PBEsol+DMFT run on CaMn2NP, (100) film, about 7 Å thick (on the ordered crystal's own axes) finished: computed energy band gap = 0.00 eV
r2SCAN run on GaBiV2O8 [P-1] (remark: doubtful) finished: harmonic mean of the directional hole effective masses = 1.659 m0